Calculated properties

Task: estimate the DFT-r2SCAN result for Ag₃Bi₂SbSe₆ [P-3m1] (+2.4% shear strain between [1-100] and [0001]).
Answer: mean nearest-neighbor separation 2.839 Å, d_min(Sb–first shell) 2.898 Å and maximum first-shell Sb–neighbour separation r_max 2.911 Å

Task: estimate the DFT (LDA) result for an ultrathin sheet of MoVSe₄.
Answer: magnetization M 0.00 Bohr magnetons per atom